Computed values

NaNbO2 in P6_3/mmc, #194; r2SCAN meta-GGA; interband spacing to the next-higher band at the electron band edge 0.33 eV; closest approach in energy of the top valence band to the next lower band around the VBM 0.23 eV; effective hole mass m_h* along the direction of smallest mass 0.59 mₑ; effective hole mass m_h* along the direction of largest mass 1.42 mₑ; magnitude of the exchange splitting of the valence band edge 0.00 eV; energy separation to the next band at the valence band maximum 0.48 eV
BiGeTe3(0001) surface in P-31m, #162; band alignment in G0W0 (on r2SCAN's bands); quasiparticle ionisation energy (IE) from G_0W_0 5.53 eV; G0W0 electron affinity 4.68 eV; VBO for holes coming from InP (G₀W₀, most stable face) -0.46 eV; G0W0 limiting barrier height from InP -0.46 eV; ΔE_c relative to InP (G0W0, most stable surface) -0.15 eV
Co2NbSe2 in Pnma, #62; r2SCAN+rVV10; maximum atomic magnetic moment μ_max 1.17 μ_B; J_s 0.00 T; unsigned degree of spin polarisation at E_F 0.00 %; energetic preference for ferromagnetism over the lowest-lying alternative ordering -19 meV per magnetic atom
CuPt-ordered InGaP2; HSE06+D3; magnetic moment 0.00 Bohr magnetons per atom